Computed values

With PBEsol, we obtain for RbFeO6Cl [P312] a lowest zone-centre optic mode frequency (negative when imaginary) of 70.12 1/cm.